Calculated properties

hexagonal Zr$_4$AlC$_3$ (space group P6$_3$/mmc), dilute-limit P incorporation; r²SCAN; solution energy of P on the C site: -1.37 eV; enthalpy of solution of P substituting for C at the solubility limit: 1.11 eV; volume change per P atom substituting for C: 9.7 Å^3
cubic TaC, dilute-limit P incorporation; r²SCAN; solution energy of P on the C site: 1.69 eV; enthalpy of solution of P substituting for C at the solubility limit: 2.72 eV; volume change per P atom substituting for C: 10.1 Å^3